Q: What does HSE06 on r2SCAN+rVV10 geometries give for a periodic (001) heterostructure of alternating B1-phase MgO and ZnO layers (period of 2 + 2 cation planes, relaxed to zero stress) (remark: not checked against measurements)?
A: The energy with respect to 0.5 rock-salt MgO + 0.5 wurtzite ZnO is 132.8 meV per formula unit.